Simulation summary

Q: What does HISS + one-dimensional multiphonon theory with HSE06 coupling give for Ca incorporated on the Ga sublattice adjacent to a Ga vacancy in beta-Ga2O3 (first Ga site 4-coordinate by O, mean 1.84 Å, second Ga site 6-coordinate by O, mean 2.00 Å, spin-only moments 2 μB (charge 0) and 1 μB (charge -1)) (remark: the same atoms are lower as another defect; such values missed their lab check badly, and real capture can be far faster)?
A: The direct multiphonon capture cross-section at 300 K (electron capture at charge 0) is 6.7e-22 cm².

Q: What does DD-r2SCAN + one-dimensional multiphonon theory with HSE06 coupling give for Rh incorporated on the Ti sublattice in tetragonal O3SrTi (I4/mcm) (total magnetic moment 2 μB for q = +1 and 1 μB for q = 0) (remark: depends on the cell's size; may include a distortion of the host itself; from an extrapolated curve; other routes probably dominate; such values missed their lab check badly, and real capture can be far faster)?
A: The direct multiphonon capture cross-section at 300 K (electron capture at charge +1) is 3.7e-23 cm².

Task: estimate the HSE06 + one-dimensional multiphonon theory result for La on Hf's site next to interstitial Cu in monoclinic HfO2 (P21/c) (net spin 1 μB at charge -1 and 0 μB at charge -2) (remark: one charge is never the lowest (negative U); such values missed their lab check badly, and real capture can be far faster).
Answer: direct multiphonon capture cross-section at 300 K (electron capture at charge -1) 2.8e-16 cm², direct multiphonon capture cross-section at 150 K (electron capture at charge -1) 8.1e-17 cm², direct multiphonon capture cross-section at 450 K (electron capture at charge -1) 4.3e-16 cm², direct multiphonon capture coefficient at 300 K (electron capture at charge -1) 2.6e-09 cm³/s and activation energy of the capture cross-section near 300 K (electron capture at charge -1) 0.03 eV

Q: What does HSE06 + one-dimensional multiphonon theory give for S incorporated on the O sublattice in HfO4Zr (Pc) (O site, CN = 2 Hf + 1 Zr, ⟨d⟩ = 2.11 Å, M = 1 μB (q = +3) and 0 μB (q = +2), metastable geometry for q = +2) (remark: one charge is never the lowest (negative U); the carrier changes its orbital on the way; the host also self-traps holes; from an extrapolated curve; other routes probably dominate; such values missed their lab check badly, and real capture can be far faster)?
A: The direct multiphonon capture cross-section at 300 K (hole capture at charge +2) is 7.5e-22 cm², the direct multiphonon capture cross-section at 150 K (hole capture at charge +2) is 5.7e-23 cm², the direct multiphonon capture cross-section at 450 K (hole capture at charge +2) is 2.5e-21 cm², the direct multiphonon capture coefficient at 300 K (hole capture at charge +2) is 5.5e-15 cm³/s and the activation energy of the capture cross-section near 300 K (hole capture at charge +2) is 0.08 eV.

Q: What does DD-r2SCAN + one-dimensional multiphonon theory with HSE06 coupling give for C incorporated on the O sublattice in cubic In2O3 (total magnetic moment 1 μB for q = +3 and 0 μB for q = +2) (remark: it has rearranged away from the named sites; a lower state was found; one charge is never the lowest (negative U); from an extrapolated curve; near or past the s-wave limit, so it only shows fast capture; such values missed their lab check badly, and real capture can be far faster)?
A: The direct multiphonon capture cross-section at 300 K (electron capture at charge +3) is 1e-12 cm².

Q: What does HISS + one-dimensional multiphonon theory with HSE06 coupling give for an Al vacancy in θ-Al2O3 (C2/m) (on Al bonded to 4 O at 1.77 Å on average, magnetization 1 μB per cell at charge -2 and 0 μB per cell at charge -3) (remark: an unsure charge correction; from an extrapolated curve; near or past the s-wave limit, so it only shows fast capture; such values missed their lab check badly, and real capture can be far faster)?
A: The direct multiphonon capture cross-section at 300 K (hole capture at charge -3) is 2.9e-15 cm².

Q: What does HSE06 + one-dimensional multiphonon theory give for S incorporated on the N sublattice adjacent to a Ga vacancy in wurtzite GaN (total magnetic moment 3 μB for q = +1 and 2 μB for q = 0, metastable configuration at q = 0) (remark: the spin is unsure; the carrier changes its orbital on the way; such values missed their lab check badly, and real capture can be far faster)?
A: The direct multiphonon capture cross-section at 300 K (hole capture at charge 0) is 2e-16 cm², the direct multiphonon capture cross-section at 150 K (hole capture at charge 0) is 1.3e-16 cm², the direct multiphonon capture cross-section at 450 K (hole capture at charge 0) is 3.4e-16 cm², the direct multiphonon capture coefficient at 300 K (hole capture at charge 0) is 2e-09 cm³/s and the activation energy of the capture cross-section near 300 K (hole capture at charge 0) is 0.03 eV.

Task: estimate the DD-r2SCAN + one-dimensional multiphonon theory with HSE06 coupling result for a substitutional Pd impurity in diamond-cubic Ge (Fd-3m) (total magnetic moment 1 μB for q = -1 and 0 μB for q = -2) (remark: the spin is unsure; the carrier changes its orbital on the way; from an extrapolated curve; other routes probably dominate; such values missed their lab check badly, and real capture can be far faster).
Answer: direct multiphonon capture cross-section at 300 K (hole capture at charge -2) 3.6e-21 cm²

Task: estimate the HISS + one-dimensional multiphonon theory with HSE06 coupling result for Si on La's site in hexagonal La2O3 (P-3m1) (net spin 1 μB at charge 0 and 0 μB at charge -1, in a metastable form at charge -1) (remark: one charge is never the lowest (negative U); depends on the cell's size; from an extrapolated curve; such values missed their lab check badly, and real capture can be far faster).
Answer: direct multiphonon capture cross-section at 300 K (electron capture at charge 0) 3.3e-15 cm²

Q: What does HSE06 + one-dimensional multiphonon theory give for Os incorporated on the Ti sublattice in rutile (O2Ti) (total magnetic moment 2 μB for q = +2 and 3 μB for q = +1) (remark: depends on the cell's size; other routes probably dominate; depends on where the coupling is taken; such values missed their lab check badly, and real capture can be far faster)?
A: The direct multiphonon capture cross-section at 300 K (electron capture at charge +2) is 8e-22 cm², the direct multiphonon capture cross-section at 150 K (electron capture at charge +2) is 3.7e-22 cm², the direct multiphonon capture cross-section at 450 K (electron capture at charge +2) is 2.3e-21 cm², the direct multiphonon capture coefficient at 300 K (electron capture at charge +2) is 9.8e-15 cm³/s and the activation energy of the capture cross-section near 300 K (electron capture at charge +2) is 0.06 eV.

Q: What does DD-r2SCAN + one-dimensional multiphonon theory with HSE06 coupling give for vanadium incorporated on the Si sublattice adjacent to a H interstitial in 4H-CSi (at the k site of Si, total magnetic moment 1 μ_B for q = +1 and 2 μ_B for q = 0) (remark: from an extrapolated curve; such values missed their lab check badly, and real capture can be far faster)?
A: The direct multiphonon capture cross-section at 300 K (hole capture at charge 0) is 1.4e-20 cm².

Q: What does DD-r2SCAN + one-dimensional multiphonon theory with HSE06 coupling give for Pd incorporated on the Sn sublattice in tetragonal rutile O2Sn (total magnetic moment 0 μB for q = 0 and 1 μB for q = -1) (remark: the carrier changes its orbital on the way; from an extrapolated curve; such values missed their lab check badly, and real capture can be far faster)?
A: The direct multiphonon capture cross-section at 300 K (electron capture at charge 0) is 1.2e-15 cm².

Q: What does HISS + one-dimensional multiphonon theory with HSE06 coupling give for Na incorporated on the Zn sublattice adjacent to an O vacancy in zincite (OZn) (total magnetic moment 0 μB for q = +1 and 1 μB for q = 0) (remark: one charge is never the lowest (negative U); such values missed their lab check badly, and real capture can be far faster)?
A: The direct multiphonon capture cross-section at 300 K (hole capture at charge 0) is 1.6e-22 cm².

Task: estimate the r2SCAN + one-dimensional multiphonon theory with HSE06 coupling result for a substitutional Au impurity adjacent to a Li interstitial in c-Si (total magnetic moment 3 μB for q = +1 and 2 μB for q = 0) (remark: the spin is unsure; a lower electronic state was found; from an extrapolated curve; such values missed their lab check badly, and real capture can be far faster).
Answer: direct multiphonon capture cross-section at 300 K (hole capture at charge 0) 1.8e-14 cm²

Q: What does r2SCAN + one-dimensional multiphonon theory with HSE06 coupling give for Al incorporated on the Si sublattice adjacent to an O vacancy in low quartz (O2Si) (total magnetic moment 1 μB for q = 0 and 0 μB for q = -1) (remark: one charge is never the lowest (negative U); other routes probably dominate; depends on where the coupling is taken; such values missed their lab check badly, and real capture can be far faster)?
A: The direct multiphonon capture cross-section at 300 K (hole capture at charge -1) is 6.8e-16 cm².

Q: What does r2SCAN + one-dimensional multiphonon theory with HSE06 coupling give for Al incorporated on the Si sublattice adjacent to antisite Si on the N sublattice in β-N4Si3 (N site with 3 Si ligands, mean bond length 1.74 Å, net spin moment 0 μB when the charge is 0 and 1 μB when it is -1, metastable geometry at charge 0) (remark: one charge is never the lowest (negative U); the pair isn't bound at some charges; such values missed their lab check badly, and real capture can be far faster)?
A: The direct multiphonon capture cross-section at 300 K (electron capture at charge 0) is 2.5e-19 cm².

Q: What does HSE06 + one-dimensional multiphonon theory give for Cu incorporated on the Zr sublattice in monoclinic O2Zr (total magnetic moment 0 μB for q = -1 and 1 μB for q = -2) (remark: the spin is unsure; the host also self-traps holes; other routes probably dominate; such values missed their lab check badly, and real capture can be far faster)?
A: The direct multiphonon capture cross-section at 300 K (hole capture at charge -2) is 1.2e-15 cm², the direct multiphonon capture cross-section at 150 K (hole capture at charge -2) is 2.1e-15 cm², the direct multiphonon capture cross-section at 450 K (hole capture at charge -2) is 8.7e-16 cm², the direct multiphonon capture coefficient at 300 K (hole capture at charge -2) is 7.7e-09 cm³/s and the activation energy of the capture cross-section near 300 K (hole capture at charge -2) is -0.02 eV.

Q: What does r2SCAN + one-dimensional multiphonon theory with HSE06 coupling give for F incorporated on the O sublattice adjacent to W incorporated on the In sublattice in GaInO4Zn (P2/m) (ordered cations, In site: 6 O, ⟨d⟩ = 2.19 Å, O site: 1 Ga + 3 In, ⟨d⟩ = 2.15 Å, M = 1 μB (q = +3) and 2 μB (q = +2)) (remark: the pair isn't bound at some charges; from an extrapolated curve; other routes probably dominate; such values missed their lab check badly, and real capture can be far faster)?
A: The direct multiphonon capture cross-section at 300 K (electron capture at charge +3) is 7.1e-18 cm².

Task: estimate the HISS + one-dimensional multiphonon theory with HSE06 coupling result for a H interstitial in hexagonal BN (total magnetic moment 0 μB for q = +1 and 1 μB for q = 0) (remark: one charge is never the lowest (negative U); the carrier changes its orbital on the way; from an extrapolated curve; such values missed their lab check badly, and real capture can be far faster).
Answer: direct multiphonon capture cross-section at 300 K (electron capture at charge +1) 1.4e-14 cm²

Task: estimate the HSE06 + one-dimensional multiphonon theory result for Ni incorporated on the Si sublattice in N2OSi2 (Cmc2_1) (total magnetic moment 5 μB for q = +1 and 4 μB for q = 0) (remark: the spin is unsure; near or past the s-wave limit, so it only shows fast capture; such values missed their lab check badly, and real capture can be far faster).
Answer: direct multiphonon capture cross-section at 300 K (hole capture at charge 0) 1.3e-14 cm², direct multiphonon capture cross-section at 150 K (hole capture at charge 0) 1.9e-14 cm², direct multiphonon capture cross-section at 450 K (hole capture at charge 0) 1e-14 cm², direct multiphonon capture coefficient at 300 K (hole capture at charge 0) 9.9e-08 cm³/s and activation energy of the capture cross-section near 300 K (hole capture at charge 0) -0.02 eV

Q: What does r2SCAN + one-dimensional multiphonon theory with HSE06 coupling give for Ca on Al's site next to interstitial H in wurtzite AlN (P63mc) (net spin 0 μB at charge 0 and 1 μB at charge -1, in a metastable form at charge -1) (remark: one charge is never the lowest (negative U); one vibration describes it poorly; from an extrapolated curve; such values missed their lab check badly, and real capture can be far faster)?
A: The direct multiphonon capture cross-section at 300 K (electron capture at charge 0) is 3.2e-23 cm².

Q: What does HSE06 + one-dimensional multiphonon theory give for a vacancy of Si next to interstitial O in zinc-blende SiGe (F-43m) (an ordered alloy, net spin 0 μB at charge 0 and 1 μB at charge -1) (remark: the same atoms are lower as another defect; from an extrapolated curve; other routes probably dominate; such values missed their lab check badly, and real capture can be far faster)?
A: The direct multiphonon capture cross-section at 300 K (electron capture at charge 0) is 1.5e-19 cm², the direct multiphonon capture cross-section at 150 K (electron capture at charge 0) is 1.3e-22 cm², the direct multiphonon capture cross-section at 450 K (electron capture at charge 0) is 3.7e-18 cm², the direct multiphonon capture coefficient at 300 K (electron capture at charge 0) is 3e-12 cm³/s and the activation energy of the capture cross-section near 300 K (electron capture at charge 0) is 0.23 eV.

Task: estimate the HSE06 + one-dimensional multiphonon theory result for Bi incorporated on the Y sublattice in cubic O3Y2 (on Y bonded to 6 O at 2.28 Å on average, magnetization 0 μB per cell at charge +2 and 1 μB per cell at charge +1) (remark: one charge is never the lowest (negative U); from an extrapolated curve; other routes probably dominate; such values missed their lab check badly, and real capture can be far faster).
Answer: direct multiphonon capture cross-section at 300 K (electron capture at charge +2) 2.1e-21 cm², direct multiphonon capture cross-section at 150 K (electron capture at charge +2) 8e-22 cm², direct multiphonon capture cross-section at 450 K (electron capture at charge +2) 1.5e-20 cm², direct multiphonon capture coefficient at 300 K (electron capture at charge +2) 3.4e-14 cm³/s and activation energy of the capture cross-section near 300 K (electron capture at charge +2) 0.09 eV